DFT results

brannerite-type thorium titanate, +3% uniaxial strain parallel to [001] by LAK (remark: doubtful) -> electron effective mass m* 2.02 m_0
O6SW (space group P4mm) by hybrid DFT (HSE06) -> calculated energy gap 2.56 eV
Zr2Ti3N5 (space group R-3m), -0.5% biaxial strain in the (0001) plane by PET-MAD-S 1.6 (machine-learned potential) -> elastic strain energy 0.617 meV/atom, average in-plane stress (tensile positive) -1.904 GPa
As2Ba2Mn3O2 (space group I-4m2), ε = -3% along [110], all other strain components zero by DFT-PBEsol (remark: doubtful) -> spin polarization P close to the Fermi level -41.02 %
Al2Ga3N2Sb3 (space group R3m) by DFT-PBE -> enthalpy of formation 0.02 eV atom⁻¹
Fe2Th (space group Fd-3m) by DFT-PBEsol -> electronic density of states near the Fermi level (within about 0.2 eV) 1.333 states/eV per atom, spin polarization P close to the Fermi level -52.95 %, largest local magnetic moment (spin contribution) 1.664 μB
ZrTiSiGe (space group Pmm2) by SevenNet-0 (machine-learned potential) -> enthalpy of formation -0.62 eV atom⁻¹
C2SiZr (space group P6_3mc) by DFT-PBEsol -> electron effective mass m* 0.45 m_0
Ge3N8Si3 (space group Pm), biaxial ε∥ = -2%, (010) plane by HSE06@PBE -> calculated Eg^dir 5.239 eV
ClFHTl (space group Ima2) by DFT (LDA) -> harmonic average of the effective mass of holes over crystal directions 0.946 m_0
As2ScY (space group P4/mmm) by MACE-MPA-0 (machine-learned potential) -> incompressibility 79 GPa
Hf2S3Se (space group P3m1), 8 GPa by PBE+D3(BJ) -> unit-cell parameter a 3.517 angstrom, length of lattice vector c 10.85 angstrom, crystal density 7.601 g cm⁻³, mean nearest-neighbor separation 2.520 angstrom, shortest bond length from S to its first coordination sphere 2.493 angstrom, d_max from S to its first coordination shell 2.508 angstrom